compound & case & theory & remark & result \\
\hline
amorphous phase of InGaZnO$_{4}$ (3 K/ps quench) & O atom (bonded to 2 In and 1 Ga at 1.91 to 2.18 Å), pristine, quenched model 7 & LAK on r2SCAN geometries & such values missed their lab check; a learned potential made the glass; the sign means little, as η is near 1 & ¹⁷O quadrupolar coupling constant C_Q -3.75 MHz \\
amorphous SiO2 with 2.1 OSiMe3 and 2.1 OH per nm² & recoil ejection of H from the surface, kick along the outward normal to the H atom, which has 1 H-C bond to the surface and is outermost, 1.45 nm² cell at 0 K & HSE06 on r2SCAN geometries & not checked against measurements; a learned potential made the glass & unrelaxed removal energy of neutral H (all atoms fixed) 4.88 eV \\
reaction Mo((CH3)3CNH)(NH)* → Mo((CH3)3CNH2)N* on Mo/N-terminated β-Mo2N(001) & - & rev-vdW-DF2 & this method puts whole depositions too far uphill & ΔE of reaction with adsorbates at infinite separation 0.77 eV \\
bare (10$\bar{1}$0)-oriented wurtzite ZnO surface & etch step COF2(g) → COF (on 1 O and 1 Zn) + F (on 2 Zn) (COF2 breaking its C-F bond), supercell cross-section 1.34 nm² & RPBE//r2SCAN+rVV10 & not checked against measurements & product energy minus the sum of the isolated reactant energies -1.59 eV \\